Computed values

According to HSEsol, K8Ba8Nb8TeS31 (P1) has a density of 3.37 g/cm³.
According to r²SCAN, Ca24Sn3PoO32 (Pm-3m) has a density of 3.88 g/cm³, an energy above competing phases of 18 meV/atom and a cohesive energy of 5.48 eV/atom.
At the r²SCAN level, Na₃SrNb₄O₁₂ (R3̄c) shows a density of 4.86 g/cm³, an energy above competing phases of 12 meV/atom, a cohesive energy of 6.09 eV/atom and a states at Fermi level of 0.16 per eV per atom.
At the r²SCAN level, SmPS₄ (I4₁/acd) shows a density of 3.61 g/cm³ and an energy above competing phases of -118 meV/atom.
According to r²SCAN, Sc₂SnS₄ (Pnma) has a density of 3.70 g/cm³, an energy above competing phases of 35 meV/atom and a cohesive energy of 4.98 eV/atom.
As measured, Gd2Ge2O7 (phase not stated) has a density of 6.7 g/cm³. According to r²SCAN, gadolinium pyrogermanate (P4₁2₁2) has a density of 6.38 g/cm³, an energy above competing phases of -35 meV/atom and a cohesive energy of 6.03 eV/atom.
According to r²SCAN, NiTi₇O₁₆ (P2₁/m) has a density of 4.02 g/cm³, an energy above competing phases of 47 meV/atom and a cohesive energy of 6.43 eV/atom.
At the r²SCAN level, Ho₃Ir (Pnma) shows a density of 10.92 g/cm³ and a states at Fermi level of 0.86 per eV per atom.
At the r²SCAN+rVV10 level, ordered CdTe₀.₇₅S₀.₂₅ (I4̄2m) shows a density of 5.62 g/cm³, an energy above competing phases of 17 meV/atom and a cohesive energy of 2.56 eV/atom.
At the r²SCAN level, MnCu₃P₂ (R3̄m) shows a density of 5.67 g/cm³, an energy above competing phases of 127 meV/atom, a cohesive energy of 3.74 eV/atom and a states at Fermi level of 0.22 per eV per atom.
According to r²SCAN, SrCaCuScO₃S (P4/nmm) has a density of 4.41 g/cm³, an energy above competing phases of 77 meV/atom and a cohesive energy of 5.61 eV/atom.
At the r²SCAN level, Ti₂TaCN₂ (Pmmn) shows a density of 8.69 g/cm³, an energy above competing phases of 46 meV/atom, a cohesive energy of 7.23 eV/atom and a states at Fermi level of 0.35 per eV per atom.
At the r²SCAN level, K₂Au₃Te₃ (Fdd2) shows a density of 6.60 g/cm³, an energy above competing phases of 119 meV/atom, a cohesive energy of 2.83 eV/atom and a states at Fermi level of 0.42 per eV per atom.
According to r²SCAN, LiLuO₂ (I4₁/amd) has a density of 7.51 g/cm³, an energy above competing phases of 7 meV/atom and a cohesive energy of 6.07 eV/atom.
Experiment gives GeF4 (I-43m) a density of 3.148 g/cm³ (solid). According to r²SCAN, germanium tetrafluoride (Cmce) has a density of 4.06 g/cm³, an energy above competing phases of -604 meV/atom and a cohesive energy of 4.01 eV/atom.
According to r²SCAN+rVV10, ordered InSb₀.₂₅P₀.₇₅ (I4̄2m) has a density of 5.07 g/cm³, an energy above competing phases of 29 meV/atom and a cohesive energy of 3.28 eV/atom.
According to HSE06, Sr₁₆AcBi₈Sc₇O₄₈ (P1̄) has a density of 6.48 g/cm³ and an energy above competing phases of 17 meV/atom.
At the r²SCAN+rVV10 level, NbSeS (P321) shows a density of 5.16 g/cm³, an energy above competing phases of 26 meV/atom, a cohesive energy of 5.28 eV/atom and a states at Fermi level of 0.47 per eV per atom.
According to r²SCAN, NiGe2 (Cmcm) has a density of 6.36 g/cm³, an energy above competing phases of 250 meV/atom, a cohesive energy of 4.06 eV/atom and a states at Fermi level of 0.41 per eV per atom.
According to r²SCAN, Pd₃Cu₂₂Ag₂Au₉ (C2/m) has a density of 12.49 g/cm³, an energy above competing phases of 33 meV/atom, a cohesive energy of 3.78 eV/atom and a states at Fermi level of 0.25 per eV per atom.
At the r²SCAN level, Cu₁₂Sb₄Se₁₃ (I4̄3m) shows a density of 5.98 g/cm³, an energy above competing phases of 17 meV/atom, a cohesive energy of 3.30 eV/atom and a states at Fermi level of 0.63 per eV per atom.
According to r²SCAN, BaZr6Ta2Sb4S24 (P-31m) has a density of 3.50 g/cm³ and a cohesive energy of 4.87 eV/atom.
According to r²SCAN+U, Li4Mn11O24 (C2/m) has a density of 4.13 g/cm³ and an energy above competing phases of 33 meV/atom.
At the PBEsol level, KLaO(CO3) (P-6m2) shows a density of 3.89 g/cm³ and an energy above competing phases of 62 meV/atom.